Simulation summary

With ωB97M-V/C-PCM//B3LYP-D4 with no outer waters, we obtain for [Ru(C3H4N2)2(H2O)4]^3+ + C3H4N2 <=> [Ru(C3H4N2)3(H2O)3]^3+ + H2O (aqueous) (ligand, in any protonation state: imidazole) (remark: the same calculation in ωB97M-V/SMD missed its lab check) a log10 of the binding constant at 25 °C of 12.1.
With ωB97M-V/SMD//B3LYP-D4 with no outer waters, we obtain for [Ru(C2H4NO2)2(H2O)2]⁺(aq) + C2H4NO2⁻(aq) ⇌ [Ru(C2H4NO2)3](aq) + 2 H2O (ligand, in any protonation state: glycinate) (remark: this method missed its lab check; the method's mean absolute error on like measurements is 9.3 log units) a log10 of the binding constant at 25 °C of 19.2 and a standard Gibbs energy of reaction at 25 °C of -109.6 kJ/mol.
Calculations on [Co(H2O)6]²⁺ + C5HF6O2⁻ = [Co(C5HF6O2)(H2O)4]⁺ + 2 H2O (aqueous) (ligand, in any protonation state: hexafluoroacetylacetonate) with LC-ωPBE-D3(BJ)/SMD//B3LYP-D4 with no outer waters (remark: the same calculation in ωB97M-V/SMD missed its lab check; the method's mean absolute error on like measurements is 10.4 log units) yield a log10 of the binding constant at 25 °C of 7.6.
Calculations on the aqueous equilibrium [Ce(H2O)8]³⁺ + C2F3O2⁻ ⇌ [Ce(C2F3O2)(H2O)8]²⁺ (ligand, in any protonation state: trifluoroacetate) with PBE0-D3(BJ)/SMD//B3LYP-D4 with no outer waters (remark: the same calculation in ωB97M-V/SMD missed its lab check; the method's mean absolute error on like measurements is 10.0 log units) yield a log10 of the binding constant at 25 °C of 1.3.
Calculations on [Bi(NH3)3(H2O)5]^3+ + NH3 <=> [Bi(NH3)4(H2O)4]^3+ + H2O (aqueous) with ωB97M-V/SMD//B3LYP-D4 with 12 explicit outer waters (remark: this method missed its lab check; the method's mean absolute error on like measurements is 2.5 log units) yield a log10 of the binding constant at 25 °C of 4.7 and a standard Gibbs energy of reaction at 25 °C of -26.9 kJ/mol.
With PBE0-D3(BJ)/SMD//B3LYP-D4 with 12 explicit outer waters, we obtain for [Mn(C2H4NO2)(H2O)4]⁺(aq) + C2H4NO2⁻(aq) ⇌ [Mn(C2H4NO2)2(H2O)2](aq) + 2 H2O (ligand, in any protonation state: glycinate) (remark: the same calculation in ωB97M-V/SMD missed its lab check; the method's mean absolute error on like measurements is 3.3 log units) a log10 of the binding constant at 25 °C of 2.7.
With ωB97M-V/SMD//B3LYP-D4 with no outer waters, we obtain for the reaction of the [Ce(C3H2O4)(H2O)8]⁺ cation with the C3H2O4²⁻ dianion in water to produce [Ce(C3H2O4)2(H2O)4]⁻ plus 4 H2O (ligand, in any protonation state: malonate) (remark: this method missed its lab check; the method's mean absolute error on like measurements is 9.3 log units) a log10 of the binding constant at 25 °C of 12.4 and a standard Gibbs energy of reaction at 25 °C of -70.6 kJ/mol.
With PBE0-D3(BJ)/SMD//B3LYP-D4 with no outer waters, we obtain for the aqueous equilibrium [Ag(C2H3O2)(H2O)2] + C2H3O2⁻ ⇌ [Ag(C2H3O2)2]⁻ + 2 H2O (ligand, in any protonation state: acetate) (remark: the same calculation in ωB97M-V/SMD missed its lab check; the method's mean absolute error on like measurements is 10.0 log units) a log10 of the binding constant at 25 °C of 5.9.